Calculated properties

SrSnF6 [Fm-3m], (100) surface, ending in F over SrSnF4 | r2SCAN | filled surface states above valence top: 0.74 eV | tensile surface stress averaged over directions: 0.4 N/m
Cs2 N12 Pd1 [No. 14], P_N, Wyckoff 4e, x = 0.16, y = 0.68, z = 0.63, equilibrated with the competing phases the compound would decompose into | r2SCAN with HSE06 band edges (remark: further charges may be stable) | formation energy with Fermi level at valence band top (charge +1): 1.35 eV | formation energy with Fermi level at valence band top (charge 0): 2.26 eV | formation energy with Fermi level at valence band top (charge -2): 8.67 eV
(101)-oriented Ga2 Se3 surface [No. 109], terminated by half a layer of Ga, with 3 Se beneath, from the bulk band edges | HSE06 | ionization energy: 5.65 eV
Hf1 O4 Si1 [No. 141], interstitial Ta (Taᵢ) diffusion, zircon-type, q = +2, unpaired electrons: 1 | HSE06 | migration barrier (along [0 0 1]): 0.34 eV
Ag2 Cd1 Se2 Si1 Te2 [No. 5], P_Si, at the chemical potential limit most favorable to the defect | r2SCAN+rVV10 with HSE06 band edges (remark: further charges may be stable) | formation energy with Fermi level at valence band top (charge +1): 0.40 eV | formation energy with Fermi level at valence band top (charge 0): 1.28 eV | formation energy with Fermi level at valence band top (charge -1): 2.15 eV
Ba2P2Se6 [P21/c], As on Se's site, site 4e at 0.33 0.52 0.26, in the growth that favours it most | r2SCAN+rVV10 with HSE06 band edges | formation energy with Fermi level at valence band top (charge +3): 0.56 eV | formation energy with Fermi level at valence band top (charge +2): 0.50 eV | formation energy with Fermi level at valence band top (charge +1): 0.64 eV | formation energy with Fermi level at valence band top (charge 0): 1.32 eV | formation energy with Fermi level at valence band top (charge -1): 2.71 eV
(100)-oriented Fe2 Zn20 Zr1 surface [No. 227], terminated by 4 Zn, with Zn beneath | r2SCAN | work function: 4.35 eV
O3 Sc1 Y1 [No. 62], Hᵢ, at the chemical potential limit most favorable to the defect | r2SCAN with HSE06 band edges (remark: further charges may be stable) | formation energy with Fermi level at valence band top (charge +1): -1.75 eV | formation energy with Fermi level at valence band top (charge -1): 6.32 eV